Simulation summary

Crystal; Symmetry; Case; Functional; net magnetization [μ_B/atom]; measured
CoAg; R-3m; (11-20) surface, 5.4 Å film; revPBE; 0.9; -
hexagonal FeCo2; #187; (11-20) surface, 3.7 Å thick layer; PBEsol; 2.1; -
MnPtSb; -; (110) thin film, approximately 11 Å thick, with Cu on the outermost Mn sites; PBE; 0.8; -
Fe2Co; Fmmm; (001) surface, 12.1 Å film; PBE; 2.3; -
tetragonal LaMnRuSi2; #119; (100) surface, 4.1 Å thick layer; PBEsol; 0.7; -
tetragonal FeCoPt6Ni4; #139; -; PBE; 0.8; -
monoclinic FeCoNi; #10; (001) surface, 12.2 Å thick layer; PBE; 1.7; -
hexagonal MnSb; -; (10-10) surface, 7.1 Å thick layer; PBE; 1.7; -
tetragonal ScTaRuFe; #99; -; RPBE; 0.0; -
monoclinic MgCdZnCuO4; #6; -; r²SCAN; 0.1; -
CuAu-type NiPt; -; (110) surface, 11.5 Å thick layer; PBE; 0.6; -
tetragonal LaMnSi; #129; -; PBEsol; 0.6; saturation moment per atom 0.08 μB (PbFCl type)
MnRh; Pm-3m; (110) surface, 12.7 Å film; PBE; 2.1; -
CoTi; -; (110) thin film, approximately 8 Å thick, with Ga on the outermost Ti sites; PBEsol; 0.1; -
Fe; -; (110) film, about 14 Å thick, with Ru for the outermost Fe; LDA; 1.5; -
FeScInS4; Imma; -; PBE; 0.6; -